{"formula": "otherwise clean 1 ML Ge/Si(001)-(2×1)", "case": "reaction SiHCl2* → SiHCl* + Cl* (decomposition of an adsorbed fragment; the group's Cl moves to a surface Ge atom that is three or more bonds from its site, and its Si atom bonds to a surface Ge atom that is two bonds from its site) at the two atoms of one dimer (Ge-SiHCl2 and Ge-H), lateral cell area of 2.36 nm²", "xc": "rev-vdW-DF2//r2SCAN+rVV10", "remark": "not checked against measurements; the reference surface relaxed to a lower form", "reaction energy [eV]": 0.44, "reaction energy to the product, at the best site found [eV]": 0.09}